First-principles data

GW (G0W0@PBEsol) gives GaAl2As3 in P3m1 (+1.6% biaxial strain in the (11-20) plane) a calculated smallest direct gap of 1.613 eV.